Simulation summary

We ran r2SCAN+U on Ni2MnRhO6 (space group R3) and found that its states at the Fermi level is 0.42 per eV per atom.
We ran r²SCAN on HfZrNi2Cu2In2 (space group P-4m2) and found that its wavelength (dip in reflectance) is 500 nm and its reflectance (dip in reflectance) is 39 %.